Computed values

r²SCAN (our DFT code, free layers: 2, k points: 12, layers: 4) predicts that oxygen on a monolayer of Rh on Ru(0001) at +3% strain has an O adsorption energy at 1/4 ML coverage of -2.05 eV and a ΔE_ads(O, 1/4 → 1/2 ML) of -1.55 eV. the mean of r²SCAN and BEEF-vdW gives oxygen on a monolayer of Pt on Ru(0001) at +5.5% strain an O adsorption energy at 1/4 ML coverage of -0.79 eV, an O–surface stretching frequency at 1/4 ML of 390 cm-1 and a swap energy of the two topmost layers of the oxygen-covered surface of -0.19 eV/atom. the mean of r²SCAN and BEEF-vdW predicts that oxygen on a monolayer of Co on Ir(111) at -4.8% strain has an O adsorption energy at 1/4 ML coverage of -2.89 eV, a ΔE_ads(O, 1/4 → 1/2 ML) of -2.17 eV, an adsorption energy of oxygen on increasing the coverage from 1/2 to 1 ML of -1.76 eV, an adsorbate-induced work function change at 1/4 ML of 0.56 eV and a swap energy of the two topmost layers of the oxygen-covered surface of 0.37 eV/atom. RPA (VASP, k points: 12) gives oxygen on Fe(110) at +8% strain an O adsorption energy at 1/4 ML coverage of -3.15 eV. BEEF-vdW (VASP, free layers: 2, k points: 12, layers: 4) gives O on Cu(111) under +7.5% strain an O adsorption energy at 1/4 ML coverage of -1.74 eV and a ΔE_ads(O, 1/4 → 1/2 ML) of -0.7 eV. BEEF-vdW (VASP, free layers: 2, k points: 12, layers: 4) predicts that O/Pt(1 ML)/Pd(111) (ε = +5%) has an O adsorption energy at 1/4 ML coverage of -1.45 eV and an adsorbate-induced work function change at 1/4 ML of 0.12 eV. the mean of r²SCAN and BEEF-vdW predicts that O on Pd(111) under -1% strain has an O adsorption energy at 1/4 ML coverage of -1.34 eV and a swap energy of the two topmost layers of the oxygen-covered surface of 0.00 eV/atom. the mean of r²SCAN and BEEF-vdW predicts that an oxygen adlayer on Y(0001) has an O adsorption energy at 1/4 ML coverage of -6.35 eV, a ΔE_ads(O, 1/4 → 1/2 ML) of -6.36 eV, an adsorption energy of oxygen on increasing the coverage from 1/2 to 1 ML of -6.43 eV, an adsorbate-induced work function change at 1/4 ML of 0.17 eV, an O–surface stretching frequency at 1/4 ML of 203 cm-1 and a swap energy of the two topmost layers of the oxygen-covered surface of 0.00 eV/atom. the mean of r²SCAN and BEEF-vdW gives the monolayer Re/Os(0001) surface with adsorbed oxygen an O adsorption energy at 1/4 ML coverage of -3.45 eV, a ΔE_ads(O, 1/4 → 1/2 ML) of -3.32 eV, an adsorption energy of oxygen on increasing the coverage from 1/2 to 1 ML of -3.02 eV, an adsorbate-induced work function change at 1/4 ML of -0.02 eV, an O–surface stretching frequency at 1/4 ML of 537 cm-1 and a swap energy of the two topmost layers of the oxygen-covered surface of 0.27 eV/atom. the mean of r²SCAN and BEEF-vdW predicts that O/Rh(1 ML)/Ir(111) (ε = +0.7%) has an O adsorption energy at 1/4 ML coverage of -1.99 eV and a swap energy of the two topmost layers of the oxygen-covered surface of 0.18 eV/atom. BEEF-vdW (Quantum ESPRESSO, free layers: 2, k points: 12, layers: 4) gives O/Pd(1 ML)/Ru(0001) (ε = -1.3%) an O adsorption energy at 1/4 ML coverage of -0.53 eV. the mean of r²SCAN and BEEF-vdW predicts that the monolayer Tc/Re(0001) surface with adsorbed oxygen has an O adsorption energy at 1/4 ML coverage of -3.70 eV, an O–surface stretching frequency at 1/4 ML of 502 cm-1 and a swap energy of the two topmost layers of the oxygen-covered surface of 0.20 eV/atom. the mean of r²SCAN and BEEF-vdW predicts that O/Al/W/Al(111) has an O adsorption energy at 1/4 ML coverage of -4.20 eV, a ΔE_ads(O, 1/4 → 1/2 ML) of -4.48 eV, an adsorption energy of oxygen on increasing the coverage from 1/2 to 1 ML of -5.24 eV and a swap energy of the two topmost layers of the oxygen-covered surface of 1.0 eV/atom. the mean of r²SCAN and BEEF-vdW gives O adsorbed on a Cu/Pd/Cu(111) sandwich structure strained by +5% an O adsorption energy at 1/4 ML coverage of -2.01 eV and a swap energy of the two topmost layers of the oxygen-covered surface of 0.45 eV/atom. r²SCAN (VASP, free layers: 2, k points: 12, layers: 4, spin orbit: False) predicts that oxygen on Re(0001) has an O adsorption energy at 1/4 ML coverage of -3.78 eV and an O–surface stretching frequency at 1/4 ML of 551 cm-1. the mean of r²SCAN and BEEF-vdW gives O adsorbed on a Cu/Ru/Cu(111) sandwich structure strained by +2.7% an O adsorption energy at 1/4 ML coverage of -2.22 eV, a ΔE_ads(O, 1/4 → 1/2 ML) of -0.33 eV and a swap energy of the two topmost layers of the oxygen-covered surface of -0.56 eV/atom. the mean of r²SCAN and BEEF-vdW gives O on Mo(110) under +2.1% strain an O adsorption energy at 1/4 ML coverage of -4.31 eV, a ΔE_ads(O, 1/4 → 1/2 ML) of -4.02 eV, an adsorption energy of oxygen on increasing the coverage from 1/2 to 1 ML of -3.50 eV, an O–surface stretching frequency at 1/4 ML of 467 cm-1 and a swap energy of the two topmost layers of the oxygen-covered surface of 0.00 eV/atom. the mean of r²SCAN and BEEF-vdW gives oxygen on a monolayer of Tc on Rh(111) at +5.5% strain an O adsorption energy at 1/4 ML coverage of -4.02 eV, a ΔE_ads(O, 1/4 → 1/2 ML) of -3.63 eV and a swap energy of the two topmost layers of the oxygen-covered surface of 0.32 eV/atom. BEEF-vdW (VASP, free layers: 2, k points: 12, layers: 4) gives the monolayer Tc/Au(111) surface with adsorbed oxygen an O adsorption energy at 1/4 ML coverage of -4.34 eV. BEEF-vdW (VASP, free layers: 2, k points: 12, layers: 4) predicts that O on Ag(111) under +5% strain has an O adsorption energy at 1/4 ML coverage of -0.52 eV and a ΔE_ads(O, 1/4 → 1/2 ML) of 0.38 eV. HSE06 (VASP, free layers: 2, k points: 12, layers: 4) gives oxygen on a monolayer of Zr on Hf on Zr(0001) at -1.3% strain an O adsorption energy at 1/4 ML coverage of -6.09 eV and an adsorbate-induced work function change at 1/4 ML of -0.34 eV. r²SCAN (VASP, four layers) predicts that oxygen on a monolayer of Os on Pt(111) at +8.95% strain has an O adsorption energy at 1/4 ML coverage of -4.36 eV and an O–surface stretching frequency at 1/4 ML of 349 cm-1. the mean of r²SCAN and BEEF-vdW gives O on Pt(111) under +4% strain an O adsorption energy at 1/4 ML coverage of -1.42 eV, an adsorbate-induced work function change at 1/4 ML of 0.16 eV and a swap energy of the two topmost layers of the oxygen-covered surface of 0.00 eV/atom. the mean of r²SCAN and BEEF-vdW predicts that O/Co(1 ML)/Cu(111) (ε = -0.4%) has an O adsorption energy at 1/4 ML coverage of -2.94 eV and a swap energy of the two topmost layers of the oxygen-covered surface of 0.57 eV/atom. the mean of r²SCAN and BEEF-vdW predicts that oxygen adsorbed on a single atomic layer of copper over ruthenium on rhodium (111) has an O adsorption energy at 1/4 ML coverage of -2.01 eV, a ΔE_ads(O, 1/4 → 1/2 ML) of -0.79 eV and a swap energy of the two topmost layers of the oxygen-covered surface of -0.074 eV/atom. r²SCAN (VASP, four layers) predicts that oxygen on Tb(0001) (remark: unreliable for Cr and the heavier lanthanides) has an O adsorption energy at 1/4 ML coverage of -6.43 eV. PET-MAD (a learned potential) predicts that the monolayer Mo/Pd(111) surface with adsorbed oxygen has an O adsorption energy at 1/4 ML coverage of -5.23 eV, a ΔE_ads(O, 1/4 → 1/2 ML) of -5.21 eV, an adsorption energy of oxygen on increasing the coverage from 1/2 to 1 ML of -4.56 eV and an O–surface stretching frequency at 1/4 ML of 487 cm-1. HSE06 (our DFT code, free layers: 2, k points: 12, layers: 4) predicts that O on Co(0001) under -3.5% strain has an O adsorption energy at 1/4 ML coverage of -2.32 eV and an adsorbate-induced work function change at 1/4 ML of 0.75 eV. r²SCAN (our DFT code, free layers: 2, k points: 12, layers: 4) gives the monolayer Re/Ru(0001) surface with adsorbed oxygen an O adsorption energy at 1/4 ML coverage of -3.58 eV. the mean of r²SCAN and BEEF-vdW predicts that oxygen adsorbed on a single atomic layer of platinum over copper on palladium (111) has an O adsorption energy at 1/4 ML coverage of -0.85 eV, a ΔE_ads(O, 1/4 → 1/2 ML) of -0.17 eV and a swap energy of the two topmost layers of the oxygen-covered surface of -0.18 eV/atom. the mean of r²SCAN and BEEF-vdW gives oxygen on a monolayer of V on Mo on V(110) at -3% strain (remark: a layer is far from its own lattice) an O adsorption energy at 1/4 ML coverage of -5.15 eV, a ΔE_ads(O, 1/4 → 1/2 ML) of -4.27 eV and a swap energy of the two topmost layers of the oxygen-covered surface of 0.56 eV/atom. RPA (VASP, free layers: 2, k points: 12, layers: 4) predicts that O/Co(1 ML)/Ni(111) (ε = +3%) has an O adsorption energy at 1/4 ML coverage of -2.73 eV and a ΔE_ads(O, 1/4 → 1/2 ML) of -1.51 eV.